Relaxed structures from a DFT study of these cases:
- HfCl4 adsorbed on a full inhibitor layer of aniline (bound by aniline → C6H6N* + H*; 1.7 per nm²) on bare RuO2(110)
- the reaction HfCl4 → HfCl3* + Cl* at a full inhibitor layer of aniline (bound by aniline → C6H6N* + H*; 1.7 per nm²) on bare RuO2(110)
- HfCl4 adsorbed on a full inhibitor layer of aniline (bound by aniline → C6H6N* + H*; 1.7 per nm²), less one molecule per cell, on bare RuO2(110)

They can include metastable forms and reference structures, such as a clean host or a free molecule. Learned potentials proposed many of the starting structures, and made any amorphous part.

A slab (C6H7NO72Ru36, net moment 9.5 μB), relaxed in r2SCAN+rVV10 with the first 36 atoms held:
122
Lattice="11.253 0 0 -4.1649 10.4539 0 0 0 25" pbc="T T F"
O 0 0 6
O 8.683 1.742 6
O 6.114 3.484 6
O 3.544 5.227 6
O 0.975 6.969 6
O -1.594 8.711 6
O 2.367 0.725 7.229
Ru 4.341 0.871 7.229
Ru 9.967 0.871 7.229
O 6.316 1.017 7.229
O -0.202 2.467 7.229
Ru 1.772 2.613 7.229
Ru 7.398 2.613 7.229
O 3.746 2.759 7.229
O 8.481 4.21 7.229
Ru -0.797 4.356 7.229
Ru 4.829 4.356 7.229
O 1.177 4.501 7.229
O 5.911 5.952 7.229
Ru 2.26 6.098 7.229
Ru 7.886 6.098 7.229
O -1.392 6.244 7.229
O 3.342 7.694 7.229
Ru -0.31 7.84 7.229
Ru 5.316 7.84 7.229
O 7.29 7.986 7.229
O 0.773 9.436 7.229
Ru -2.879 9.582 7.229
Ru 2.747 9.582 7.229
O 4.721 9.728 7.229
O 0 0 8.457
O 8.683 1.742 8.457
O 6.114 3.484 8.457
O 3.544 5.227 8.457
O 0.975 6.969 8.457
O -1.594 8.711 8.457
O 4.338 0.866 9.101
O 1.773 2.615 9.1
O -0.795 4.358 9.1
O 7.886 6.099 9.101
O 5.312 7.84 9.108
O 2.748 9.579 9.106
Ru 3.058 1.741 10.321
Ru 0.489 3.486 10.327
Ru -2.082 5.229 10.323
Ru 6.593 6.974 10.331
Ru 1.476 10.443 10.333
Ru 11.25 0.003 10.41
O 1.972 0.147 10.378
O 6.71 1.593 10.369
Ru 8.682 1.744 10.41
O -0.596 1.892 10.375
O 4.143 3.334 10.374
Ru 6.117 3.481 10.411
O 8.09 3.632 10.371
O 1.572 5.079 10.384
Ru 3.547 5.223 10.411
O 5.522 5.37 10.38
O -1.003 6.824 10.38
Ru 0.973 6.968 10.425
O 2.95 7.114 10.39
O 7.68 8.568 10.377
Ru -1.597 8.712 10.411
Ru 4.024 8.716 10.351
O 0.378 8.856 10.384
O 5.11 10.309 10.378
O 4.346 0.865 11.556
O 1.773 2.614 11.57
O -0.797 4.356 11.569
O 7.884 6.1 11.563
O 5.324 7.833 11.579
O 2.73 9.586 11.591
O -0.006 0.016 12.331
O 8.675 1.752 12.334
O 6.128 3.465 12.339
O 3.567 5.19 12.341
O 0.952 6.954 12.344
O -1.613 8.723 12.347
Ru 4.34 0.859 13.405
Ru 1.772 2.611 13.423
Ru -0.798 4.352 13.419
Ru 7.889 6.097 13.415
O 3.334 7.673 13.476
Ru 5.309 7.837 13.484
Ru 2.751 9.551 13.543
O 4.718 9.707 13.509
O 2.374 0.744 13.62
Ru 9.955 0.864 13.639
O 6.29 0.986 13.642
O -0.192 2.488 13.634
O 3.741 2.724 13.623
O 8.498 4.226 13.628
O 1.169 4.492 13.623
O 5.936 5.956 13.626
Ru 2.289 6.073 13.574
O -1.398 6.232 13.62
Ru -0.346 7.863 13.602
O 7.276 7.965 13.605
O 0.761 9.438 13.596
Ru 7.396 2.6 13.67
Ru 4.856 4.332 13.674
Ru -2.907 9.588 13.671
O 11.23 0.01 14.778
O 8.675 1.731 14.789
O 6.134 3.471 14.812
O 3.584 5.194 14.753
O -1.641 8.737 14.765
O 0.998 6.996 14.897
H 4.21 7.066 15.512
H 1.438 7.642 15.473
N 2.974 9.514 15.556
C 4.803 7.909 15.866
H 2.629 10.382 15.96
C 4.151 9.152 16.153
H 6.471 6.632 16.285
C 6.034 7.607 16.475
C 4.785 10.024 17.061
H 8.481 0.522 17.28
C 6.663 8.509 17.307
C 6.012 9.711 17.608
H 7.632 8.287 17.734
H 6.488 10.424 18.271
